{"formula": "mercury cadmium telluride Hg2CdTe3", "sg": "P-3m1", "xc": "BEEF-vdW", "formation energy [eV per atom]": -0.03}